1. ScHf<sub>2</sub>Co<sub>2</sub> in P4/mbm: r²SCAN abs(C<sub>Q</sub>) for Hf 1291 MHz, frequency of the uppermost Hf NQR line 269 MHz, principal component of the electric field gradient at the cobalt site 5.05 ×10²¹ V/m², (V<sub>xx</sub> − V<sub>yy</sub>)/V<sub>zz</sub> at the Co site 0.11, abs(C<sub>Q</sub>) for Co 51.3 MHz, frequency of the uppermost Co NQR line 11.0 MHz
2. CsK<sub>2</sub>At<sub>3</sub> in P-3m1: r²SCAN+rVV10 shifted to the HSE06 gap photon energy at which the direct absorption coefficient reaches 1 μm⁻¹ 3.98 eV, calculated absorption onset energy minus bandgap 0.03 eV, photon energy at which the direct absorption coefficient reaches 10 μm⁻¹ 4.86 eV, absorption coefficient at 589 nm from direct transitions 0.00 per μm, ideal PCE at 0.5 μm absorber thickness (direct transitions only) 0.0 %
3. PtSiS in P2<sub>1</sub>3: r²SCAN energy separation ΔE to the next valence band 0.06 eV
4. LaAuSi2 in Cmcm: r²SCAN silicon 3p occupation number per atom 2.9, DOS-weighted average of E − E<sub>F</sub> over occupied Si 3p states -3.85 eV
5. Rb3ErSc2S6 in C2/m: r²SCAN+rVV10 cell volume per atom 25 Å^3/atom
6. Li<sub>4</sub>Fe<sub>3</sub>Sb(PO<sub>4</sub>)<sub>4</sub> in P1: r²SCAN+U iron 3d occupation number per atom 6.2, occupied Fe 3d band centre relative to the VBM -3.49 eV, antimony 5s occupation number per atom 1.8, occupied Sb 5s band centre relative to the VBM -7.57 eV, antimony 5p occupation number per atom 1.9, occupied Sb 5p band centre relative to the VBM -3.53 eV
7. NbVW in Cmme: r²SCAN cell volume per atom 16 Å^3/atom
8. Ir2Pd3 in R-3m: r²SCAN average interband contribution to Im(ε) in the 800–2500 nm range 91
9. Tl<sub>2</sub>MnZr<sub>2</sub>Te<sub>6</sub> in C2/m: r²SCAN+rVV10 occupied Zr 4d band centre relative to the VBM -2.84 eV, tellurium 5s occupation number per atom 1.8, occupied Te 5s band centre relative to the VBM -11.11 eV, tellurium 5p occupation number per atom 4.5, occupied Te 5p band centre relative to the VBM -2.62 eV
10. K<sub>2</sub>Cu<sub>2</sub>ThSe<sub>4</sub> in C2/m: r²SCAN+rVV10 occupied Th 5f band centre relative to the VBM -1.91 eV, selenium 4p occupation number per atom 4.8, occupied Se 4p band centre relative to the VBM -3.07 eV
11. La<sub>3</sub>Pt<sub>4</sub>P<sub>4</sub> in Immm: r²SCAN interband imaginary permittivity ε″ at 3 eV 10, interband imaginary permittivity ε″ at 5 eV 8.2
12. KCuTiBr6 in C2: r²SCAN+rVV10 energy above the convex hull 55 meV atom⁻¹, cohesive energy 3.33 eV atom⁻¹, mass density 3.83 g/cc
13. Ba<sub>2</sub>CeNbO<sub>6</sub> in I4/m: HSE magnitude of the largest Ce magnetic moment within atomic spheres 0.93 μ_B
14. Sr<sub>2</sub>CoN<sub>2</sub> in C2/m: r²SCAN bulk modulus B 62 GPa
15. Ga2CrPuO8 in Cmmm: r²SCAN+U mean Ga Bader volume 7.1 Å3, mean Cr Bader volume 6.8 Å3, mean Pu Bader volume 13.7 Å3, mean O Bader volume 11.9 Å3
16. PdCu<sub>2</sub>Zn<sub>5</sub> in I4/mmm: r²SCAN spectral reflectance R(λ) at 450 nm 55 %, spectral reflectance R(λ) at 550 nm 61 %, spectral reflectance R(λ) at 633 nm 74 %, spectral reflectance R(λ) at 650 nm 79 %
17. Zr2FeNiSb2 in R3m: r²SCAN shear modulus μ 81.1 GPa, Young's modulus (Y) 204 GPa, Poisson coefficient 0.26, mass density 7.93 g/cc, bulk modulus of elasticity 139 GPa, A^U 0.16
18. CoRh<sub>6</sub>Zn in C2/m: r²SCAN fractional change in magnetic moment per fractional change in volume 0.98, bulk modulus of elasticity 242 GPa
19. AgIn2 in Cmmm: r²SCAN mean Ag Bader volume 20.3 Å3, mean In Bader volume 23.6 Å3
20. Rh14IrPt in Amm2: r²SCAN cell volume per atom 14 Å^3/atom
21. CsRb<sub>2</sub>MnBr<sub>5</sub> in I4/mcm: r²SCAN+U+rVV10 mean Mn spin magnetic moment including the spin polarization it induces 5 μ_B
22. HoPdZn in P-62m: r²SCAN principal component of the electric field gradient at the zinc site 1.09 ×10²¹ V/m², (V<sub>xx</sub> − V<sub>yy</sub>)/V<sub>zz</sub> at the Zn site 0.92, abs(C<sub>Q</sub>) for Zn 3.20 MHz, frequency of the uppermost Zn NQR line 0.858 MHz
23. ordered Sr<sub>0.5</sub>Ca<sub>0.5</sub>Bi in P4/mmm: r²SCAN+rVV10 unscreened intraband plasma energy 6.11 eV, smallest principal Drude plasma energy ħω_p 2.02 eV, energy of the lowest plasmon mode 10.84 eV, Q<sub>LSP</sub> (−ε′/ε″) at 633 nm 0.16, solar absorptivity of the opaque material 37 %, fraction of daylight transmitted by a 10-nm-thick film 61 %
24. Pd5AgS in P4/mmm: r²SCAN plasma frequency ω<sub>p</sub> 4.16 eV, square root of the mean-square Fermi velocity 4.96 ×10⁵ m/s, resistivity–mean free path product (ρλ) 14.9 ×10⁻¹⁶ Ω m², minimum plasma energy ħω_p 3.83 eV, Drude plasma energy (maximum over directions) 4.77 eV, ρλ along the most favorable axis 10.9 ×10⁻¹⁶ Ω m²